crystal  space group  case  theory  remark  direct MPE hole capture cross section at 300 K (initial charge -2) [cm²]
monoclinic hafnium dioxide  P21/c  cadmium substitutional on hafnium, total magnetic moment 1 μB for q = -1 and 0 μB for q = -2  HISS + one-dimensional multiphonon theory with HSE06 coupling  one charge is never the lowest (negative U); the host also self-traps holes; from an extrapolated curve; other routes probably dominate; such values missed their lab check badly, and real capture can be far faster  9.8e-16